HSE06 hybrid DFT run on BaAg2SnSe3Te (P1), -3% biaxial strain in the (001) plane, other dimensions held finished: calculated minimum direct band gap = 1.008 eV, energy difference ΔE with respect to the unstrained lattice = 11.64 meV/atom, mean biaxial stress (tension positive) = -2.108 GPa
DFT (PBEsol) run on SrO2 (Pnma), +1.6% biaxial strain in the (001) plane, other dimensions held finished: average nearest-neighbour interatomic distance = 1.832 Å, d_min(O–first shell) = 1.490 Å, longest O–neighbour distance in the first coordination sphere = 1.490 Å